DFT results

Calculations on CdZnAsBr (space group R3m, No. 160) with r2SCAN+rVV10 yield an absorptive part of the interband relative permittivity at 3 eV of 3.2 and an absorptive part of the interband relative permittivity at 5 eV of 5.6.
With r2SCAN+U, we obtain for weberite-type Ba2U2O7 a dNN(U–O) of 2.06 Å and a dNN(Ba–O) of 2.57 Å.
With r2SCAN+rVV10, we obtain for NaCuSc2Cl8 (space group P-1, No. 2) a c-axis electron effective mass of 0.73 m_0 and an electron effective mass at 5° from [1−10] of 8.9 m_0.
With r²SCAN, we obtain for Ba3Pt7Au2 (space group R-3m, No. 166) an ε1 at 633 nm of -2.1 and an imaginary part of the dielectric function at 633 nm of 25.
With r2SCAN+rVV10, we obtain for KCuIrBr6 (space group C2) a local magnetic moment on Cu of 0.48 μB and a local magnetic moment on Ir of 0.08 μB.
Calculations on CsSrI3 (space group Cmcm, No. 63) with r2SCAN+rVV10 yield a Bader volume averaged over Cs sites of 40.3 Å³, a Bader volume averaged over Sr sites of 20.5 Å³ and a Bader volume averaged over I sites of 57.2 Å³.
With r2SCAN shifted to the HSE06 gap, we obtain for Cs3AsO4 (space group Pnma, No. 62) a refractive index for 589 nm light polarised parallel to the a-axis of 1.70, a n (E ∥ b, λ = 589 nm) of 1.69 and a refractive index n in the crystallographic c direction at λ = 589 nm of 1.70.
Calculations on CaVP2O7 (space group P2_1/c, No. 14) with r2SCAN+U yield a dNN(P–O) of 1.51 Å, a dNN(V–O) of 2.12 Å and a dNN(Ca–O) of 2.29 Å.
With r2SCAN+U, we obtain for La4MgTi3O12 (space group P-1, No. 2) a bulk modulus B of 161 GPa.
Calculations on Cu3Zn(P2O7)2 (space group P21/c) with r2SCAN+U yield a dNN(P–O) of 1.49 Å, a dNN(Zn–O) of 1.86 Å and a dNN(Cu–O) of 1.93 Å.
With r²SCAN, we obtain for WFe2B (space group Cmcm) (remark: metallic, and in good metals electrons carry most of the heat) a ratio of bulk modulus to shear modulus of 1.64, a longitudinal acoustic velocity of 6.27 km/s, a transverse sound velocity of 3.64 km/s, a mean sound velocity vm of 4.04 km/s, a θD of 546 K and a minimal lattice thermal conductivity (k_min) of 1.6 W/(m K).
With r²SCAN, we obtain for ZrTa3V8 (space group P3m1) a volume of 15 Å³ per atom.
With r2SCAN+rVV10, we obtain for Ag2Pb3Br8 (space group C2/m, No. 12) a volume of 33 Å³ per atom.
With r²SCAN, we obtain for HfTi2C (space group R-3m, No. 166) a wavelength of the reflectance dip of 520 nm and a reflectance at the dip of 39 %.
With r²SCAN, we obtain for CrFe4Ir (space group F-43m, No. 216) an electronic density of states N(EF) with SO coupling of 0.47 per eV per atom and a cohesive energy including spin-orbit coupling of 4.72 eV per atom.
With r2SCAN+U, we obtain for U2O5 (space group C2/c, No. 15) an electron density-of-states effective mass of 4.0 m_0, a Nc at room temperature of 2e+20 cm⁻³, a gap to the next-higher conduction band in the same spin channel of 0.07 eV, an energy of the opposite-spin conduction band minimum above the CBM of 0.17 eV, a valence band DOS mass of 20 m_0 and a VB effective density of states at room temperature of 2.3e+21 cm⁻³.
Calculations on Hf2Ti4N3S3 (space group C2/c) with r²SCAN yield an electronic density of states N(EF) with SO coupling of 0.42 per eV per atom and a cohesive energy including spin-orbit coupling of 6.21 eV per atom.
Calculations on Hf2FeCoIr2Al2 (space group P-4m2) with r²SCAN yield a Hf 5d orbital occupancy per atom of 3.1, a DOS-weighted average of E − EF over occupied Hf 5d states of -3.37 eV, a Fe 3d orbital occupancy per atom of 7.0, a DOS-weighted average of E − EF over occupied Fe 3d states of -1.63 eV, a Co 3d orbital occupancy per atom of 7.9 and a DOS-weighted average of E − EF over occupied Co 3d states of -2.21 eV.
Calculations on Mg2Pt4Ga3 (space group Cmce, No. 64) with r²SCAN yield a volume of 17 Å³ per atom.
Calculations on MgZnSe2 (space group Pnma, No. 62) with HSE yield a calculated VBM–CBM gap of 3.1 eV.
With r²SCAN, we obtain for LaBi2O4At (space group P4/mmm, No. 123) a La 5d orbital occupancy per atom of 1.1, a band center ε_5d − E_VBM of occupied La states of -3.48 eV, a La 4f orbital occupancy per atom of 0.2, a band center ε_4f − E_VBM of occupied La states of -2.28 eV, a Bi 6s orbital occupancy per atom of 1.7 and a band center ε_6s − E_VBM of occupied Bi states of -9.27 eV.
With r²SCAN, we obtain for InGaSn4 (space group Immm) a hyperbolic window width of 0.00 eV and a mean ε2 over 800–2500 nm (interband only, no Drude term) of 75.
Calculations on Pd5Pt2In2 (space group C2/m) with r²SCAN yield a heat of formation of -0.4 eV per atom.
With r2SCAN+rVV10, we obtain for BiSbTe3 (space group P21/m) a ⟨q_Bader⟩(Bi) of 0.77 e, a ⟨q_Bader⟩(Sb) of 0.65 e and a ⟨q_Bader⟩(Te) of -0.47 e.